Simulation summary

- manganese orthosilicate (I-42d): r2SCAN+U total magnetic moment per atom 0.0 μB/atom
- Ti2VO5 (Cc): r2SCAN+U formation enthalpy -3.0 eV per atom
- RbSmGaH7 (P-1): r2SCAN crystallographic density D_x 3.96 g/cm^3, E_hull (compound itself excluded from the hull) 48 meV atom⁻¹
- Cu2Se3 (P-1): r2SCAN+rVV10 crystallographic density D_x 5.56 g/cm^3, E_hull (compound itself excluded from the hull) 56 meV atom⁻¹, atomization energy per atom 3.38 eV per atom, DOS at the Fermi level 0.38 per eV per atom
- CsFeSiO4 (Imm2): r2SCAN crystallographic density D_x 3.87 g/cm^3, E_hull (compound itself excluded from the hull) -35 meV atom⁻¹, atomization energy per atom 5.46 eV per atom
- As4Te4 (C2/c), NM calculation: r2SCAN+rVV10 volume per atom 31 Å^3/atom
- TbTiVN4 (P2_1/c): r2SCAN crystallographic density D_x 5.78 g/cm^3, E_hull (compound itself excluded from the hull) 86 meV atom⁻¹
- Mg2WFe (P4/nmm): r2SCAN total magnetic moment per atom 0.0 μB/atom
- CdFe4V2O12 (R3m): HSE06 computed smallest valence-to-conduction band separation at the same k-point 3.22 eV, crystallographic density D_x 4.53 g/cm^3, E_hull (compound itself excluded from the hull) 64 meV atom⁻¹
- Cu3Be2O5 (P4_2/mmc): r2SCAN+U noncollinear (NCL) energy gain ΔE vs. the lowest collinear (CL) state 0.0 meV per magnetic atom, energy gain of noncollinear order at fixed geometry 0.0 meV per magnetic atom, E(lowest coplanar or collinear) − E(noncoplanar) 0.0 meV per magnetic atom, stabilisation energy of the lowest-energy order found (collinear or non-collinear) with respect to the candidate's own magnetic order 0.0 meV per magnetic atom, net magnetic moment per magnetic atom with unconstrained spin directions 0.00 Bohr magnetons, net magnetization μ₀M with unconstrained spin directions 0.00 T
- ZrSi4 (Cmcm): r2SCAN formation enthalpy -0.2 eV per atom
- GdNbSiN4 (C2/c): r2SCAN volume per atom 14 Å^3/atom